With rev-vdW-DF2, we obtain for substitutional defect Mg_W in an unsupported 2H-WSe2 sheet one monolayer thick (remark: such values missed their lab check) a double acceptor level (1-/2-) below Ec of -0.12 eV.
Calculations on O interstitial in low-density amorphous InGaZnO4 (5.53 g/cm³) (at a site where it rests at charge 0 as a peroxide ion, with O bonded to Zn at 2.00 Å, In at 2.16 Å, and O bonded to Zn at 2.06 Å, Zn at 2.11 Å, In at 2.28 Å) with DFT-r2SCAN (remark: a learned potential made the glass; not checked against measurements, and a related check on crystals missed; a single hole may be bound too weakly; one site in one model; includes a lasting rearrangement of the glass) yield a double acceptor level (1-/2-) below Ec of 1.05 eV and a double acceptor level (1-/2-) above Ev of 0.34 eV.